Calculated properties

## Cd3Zn2TeSe4 [Imm2], holes in the valence band
r²SCAN + SOC results
remark: The undoped crystal's own electrons and holes change the coefficient by 10 μV/K or more up to 10¹⁸ per cm³ at 900 K, and the second set's often at heavier doping and lower temperature too. Those values hang on the gap, and on giving electrons and holes the same relaxation time. r2SCAN usually makes a gap too narrow. HSE06 gives these bands a gap of 1.21 eV
S (900 K, doping 1e+18 cm⁻³): 485 uV/K
S (900 K, doping 1e+19 cm⁻³): 410 uV/K
S (900 K, doping 1e+20 cm⁻³): 215 uV/K
S (900 K, doping 1e+21 cm⁻³): 50 uV/K

## Mg5ZnN4 [Pmmn], electrons
r²SCAN + SOC results
S (900 K, doping 1e+18 cm⁻³): -427 uV/K
S (900 K, doping 1e+19 cm⁻³): -236 uV/K
S (900 K, doping 1e+20 cm⁻³): -87 uV/K